{"compound": "W Σ5(310) grain boundary with F at interstitial site 1", "method": "r2SCAN", "excess volume [Å]": 0.698, "specific resistance [fΩ m²]": 1.675}
{"compound": "a (31-40) grain boundary in Ru, second form, with C for its roomy atom", "method": "r2SCAN (on a learned potential's structure, cutoff ev: 600)", "specific resistance [fΩ m²]": 1.009}
{"compound": "S-doped a-Ti0.50(Si,Ge)0.50/Si0.5Ge0.5 contact sample 13 (dopant on Si site 2, plane 3, coordination: 1 Ge + 3 Si)", "method": "r2SCAN", "volume added by the dopant [Å³]": 5.51, "energy left once the dopant is taken out [eV]": 0.00098, "volume change left once the dopant is taken out, in size [Å³]": 0.10}
{"compound": "insertion of GeH(NH2) into the H3Si–Cl bond", "method": "CCSD(T) at the basis limit", "insertion barrier [kJ/mol]": 61.04, "reaction energy [kJ/mol]": -77.69}